First-principles data

We ran r2SCAN+rVV10 on Cu3NiP4Ru4 (P-43m) and found that its E_f is -0.37 eV per atom. We ran DFT-HSE06 on Ca2NiPdZn (Imm2) and found that its E_f is -0.48 eV per atom. When FLu2NSe (C2/m) is calculated with DFT-r2SCAN, the E_f is -2.61 eV per atom. When MgNa2SiTe4 (I-4) is calculated with DFT-PBEsol, the E_f is -0.56 eV per atom. When ClCu2I3Zn (Cm) is calculated with DFT-r2SCAN, the E_f is -0.62 eV per atom. We ran PET-OMat-S (machine-learned potential) on PdAuZn10 (C2/m) and found that its E_f is -0.15 eV per atom. We ran r2SCAN+D3(BJ)+SOC on ordered CdS0.75Te0.25 (Amm2) and found that its E_f is -0.73 eV per atom. When InGa3P2As2 (P-4m2) is calculated with r2SCAN+rVV10 (remark: doubtful: it includes the strain energy of another functional's geometry), the E_f is -0.42 eV per atom. When Hf2NbSb (P4/mmm) is calculated with DFT-HSE06 (remark: doubtful: it includes the strain energy of another functional's geometry), the E_f is -0.41 eV per atom. When Ge4O9Zn (C2) is calculated with DFT-HSE06, the E_f is -1.56 eV per atom. We ran DFT-HSE06 on AlGa2La (P-3m1) and found that its E_f is -0.55 eV per atom. We ran DFT-PBEsol on Ir5Nb3 (Amm2) and found that its E_f is -0.54 eV per atom.